cubic Co₂W (Fd-3m, cubic)
functional: DFT (LDA)
remark: doubtful
energy of formation: -0.09 eV/atom

cubic ordered Sn₀.₅Si₀.₅O₂ (F-43m, cubic)
functional: DFT-r2SCAN
energy of formation: -2.14 eV/atom

hexagonal AsB₄N₃ (P-6m2, hexagonal)
functional: r²SCAN+D3(BJ)
remark: doubtful: it includes the strain energy of another functional's geometry
energy of formation: 0.13 eV/atom

monoclinic BiO₃Sc (Cc, monoclinic)
functional: DFT-PBEsol
energy of formation: -2.45 eV/atom

tetragonal IrO₆W (P4/mmm, tetragonal)
functional: DFT-PBE
energy of formation: -1.31 eV/atom

cubic AuLiPd₂ (Fm-3m, cubic)
functional: DFT (LDA)
energy of formation: -0.26 eV/atom

NdFeAgSi3 (P-6m2)
functional: PET-OMat-S (machine-learned potential)
energy of formation: -0.22 eV/atom

ZnSiO3 (Imm2), started as Imm2
functional: DFT-r2SCAN
energy of formation: -2.29 eV/atom
expt.: ZnSiO3 (phase not stated): formation enthalpy = -294.6 kcal/mol (298 K)

tetragonal lead iron tantalate (P4/mmm, tetragonal)
functional: RPBE
energy of formation: -1.64 eV/atom

monoclinic MnNPV (Cc, monoclinic)
functional: rev-vdW-DF2
remark: doubtful: it includes the strain energy of another functional's geometry
energy of formation: -0.62 eV/atom

rhombohedral AlMg₂Mn₃Se₈ (R-3m, rhombohedral)
functional: DFT-PBE
remark: doubtful: it includes the strain energy of another functional's geometry
energy of formation: -0.74 eV/atom

B2 NiZn
functional: PET-OMat-S (machine-learned potential)
energy of formation: -0.24 eV/atom